DFT-PBEsol run on Cs₂RbInI₄ (space group P2/m) finished: G_Hill = 5.07 GPa, aggregate Young's modulus Y (VRH) = 13.36 GPa, polycrystalline Poisson's ratio ν (Hill average) = 0.317, polycrystalline longitudinal elastic wave velocity vl = 2.151 km/s, shear sound speed (polycrystalline) = 1.114 km/s
MACE-MPA-0 (machine-learned potential) run on W₄CuGa (space group I422) finished: G_Hill = 84.05 GPa, aggregate Young's modulus Y (VRH) = 230.4 GPa, c11 = 371.2 GPa, c12 = 275.1 GPa, c13 = 240.5 GPa, c33 = 423.8 GPa
PET-OMat-S (machine-learned potential) run on ordered Mg₀.₅Hg₀.₂₅Zn₀.₂₅S (space group P3m1) finished: G_Hill = 20.26 GPa, aggregate Young's modulus Y (VRH) = 54.25 GPa, c11 = 83.19 GPa, c12 = 44.14 GPa, c13 = 38.65 GPa, c33 = 96.24 GPa
PET-OMat-S (machine-learned potential) run on Ti₅Mo₃ (space group Pmm2) finished: G_Hill = 28.50 GPa, aggregate Young's modulus Y (VRH) = 79.89 GPa, polycrystalline Poisson's ratio ν (Hill average) = 0.402, polycrystalline longitudinal elastic wave velocity vl = 5.106 km/s, shear sound speed (polycrystalline) = 2.070 km/s, ΘD (elastic) = 274.4 K
PET-MAD-S 1.6 (machine-learned potential) run on BaPt₃P (space group P4mm) finished: G_Hill = 36.32 GPa, aggregate Young's modulus Y (VRH) = 99.01 GPa, c11 = 160.6 GPa, c12 = 74.38 GPa, c13 = 113.5 GPa, c33 = 190.9 GPa
GFN1-xTB (tight binding) run on Cu₈Al (space group I4/mmm) finished: G_Hill = 10.39 GPa, aggregate Young's modulus Y (VRH) = 29.44 GPa, c11 = 69.95 GPa, c12 = 52.28 GPa, c13 = 55.33 GPa, c33 = 66.87 GPa
PET-MAD-S 1.6 (machine-learned potential) run on Ag2CaSnS4 (space group I-42m) finished: G_Hill = 6.74 GPa, aggregate Young's modulus Y (VRH) = 19.20 GPa, c11 = 65.88 GPa, c12 = 57.28 GPa, c13 = 44.80 GPa, c33 = 37.78 GPa
MACE-MPA-0 (machine-learned potential) run on ordered Mg₀.₅Zn₀.₅SnAs₂ (space group I4̄) finished: G_Hill = 19.66 GPa, aggregate Young's modulus Y (VRH) = 52.79 GPa, c11 = 72.96 GPa, c12 = 47.45 GPa, c13 = 47.48 GPa, c33 = 71.69 GPa